1. barium strontium chromium oxide BaSrCr2O6 (Fm-3m): DFT (PBE) (remark: not the ground state) near-Fermi-level density of states (DOS, window half-width ≈ 0.2 eV) 0.686 states/eV per atom, electron spin polarization in an energy window around EF 98.95 %, highest spin moment of any atom 1.805 μB
2. CaGe4S5 (I4/mmm): DFT (PBEsol) atomic volume 19.9 Å³ per atom
3. ordered In0.5Ga0.5Se (P3m1), uniaxially strained by +3% along [11-20], zero transverse strain: rev-vdW-DF2 E(ε) − E(0) 4.954 meV per atom, longitudinal stress in uniaxial tension (+) or compression (−) 1.959 GPa
4. magnesium cobalt platinum carbide Mg2Co3Pt3C2 (P-4m2): WC (remark: doubtful: it includes the strain energy of another functional's geometry) formation energy per atom -0.07 eV per atom
5. potassium lithium bismuth oxide KLiBi2O6 (R32): DFT (PBE) formation energy per atom -1.07 eV per atom
6. lanthanum ruthenium iron boride La3Ru4Fe4B6 (Fmm2): DFT (r2SCAN) near-Fermi-level density of states (DOS, window half-width ≈ 0.4 eV) 0.557 states/eV per atom, electron spin polarization in an energy window around EF -16.72 %, highest spin moment of any atom 1.975 μB
7. lithium strontium tin sulfide Li2SrSnS4 (I-42m), under 3 GPa pressure: DFT (PBEsol) softest optical mode frequency at q = 0 (negative if unstable) 98.08 cm⁻¹, relative permittivity εr (electronic contribution, averaged over directions) 5.636, orientationally averaged refractive index in the long-wavelength limit 2.374, refractive index difference ne − no -0.057
8. Sr2SbCl (P3m1): DFT (PBE) softest optical mode frequency at q = 0 (negative if unstable) 68.24 cm⁻¹
9. zirconium titanium nitride ZrTi2N3 (C2/m), C2/m ordering: DFT (LDA) atomic volume 9.9 Å³ per atom
10. RuCuAl2 (Cmme), +2.4% uniaxial strain along [100]: WC near-Fermi-level density of states (DOS, window half-width ≈ 0.2 eV) 0.519 states/eV per atom
11. GdOBr (P4/nmm), under biaxial strain of -1% in the (001) plane: SevenNet-l3i5+D3(BJ) (machine-learned potential) (remark: without LO-TO splitting) highest optical phonon frequency at Γ 501 cm⁻¹
12. rhombohedral BaTiO3 (R3m), -3.6% uniaxial strain along [1-100], other dimensions held: DFT (PBE) (remark: doubtful) E(ε) − E(0) 14.15 meV per atom
13. ordered Mg0.5Zn0.5Se (P3m1), under biaxial strain of +0.8% in the (0001) plane: DFT (PBEsol) softest optical mode frequency at q = 0 (negative if unstable) 50.23 cm⁻¹, relative permittivity εr (electronic contribution, averaged over directions) 5.993
14. cesium bismuth fluoride CsBiF4 (R-3m), under 1.5 GPa pressure: rev-vdW-DF2 directionally averaged hole effective mass (harmonic mean) 1.919 mₑ
15. Zn3PBi (Pmm2): DFT (PBE) atomic volume 22.8 Å³ per atom
16. barium strontium titanium oxide BaSrTi2O6 (Amm2): rigid-ion Morse (force field) (remark: doubtful) atomic volume 12.4 Å³ per atom